crystal; case; method; remark; stable charge state across the a-InGa3Zn2O8 band gap [e]
regular Al atom (as a self-trapping site) near the interface of amorphous Al2O3 on amorphous InGa3Zn2O8; site in the amorphous Al2O3 film, 1.8 Å off interface 1, CN = 4 (O); DFT-r2SCAN; "one site in one model; shallow levels aren't counted"; 0.00
Ti_Ga defect near the interface between amorphous HfO2 and the amorphous InGa3Zn2O8 beneath it; site in the amorphous InGa3Zn2O8 film, 0.5 Å off interface 2, CN = 4 (O); HISS; "one site in one model; shallow levels aren't counted; includes a wider rearrangement of the stack"; 1